| crystal | symmetry | case | functional | substitution energy [eV] |
|---|---|---|---|---|
| ThPo2Br2 | C2/m | S substituting for Br, 1 in 12 | PET-MAD-S 1.6 (machine-learned potential) | 0.81 |